crystal & case & functional & remark & activation barrier (from the adsorbed state) [eV] & transition-state energy (relative to the separated reactants) [eV] \\
\hline
a-SiO$_2$ (4.1 OH/nm²) & reaction O-H* + SiMe2(tBu)(NMe2) → O-SiMe2(tBu)* + HNMe2 (SiMe2(tBu)(NMe2) = (tert-butyl)(dimethylamino)dimethylsilane), 1.45 nm² cell & ωB97M-V//r2SCAN+rVV10 & r2SCAN+rVV10 missed its lab check on barriers; a lower path may exist; one patch of a glass that a learned potential made; the slab has a lower form & 0.70 & -0.35 \\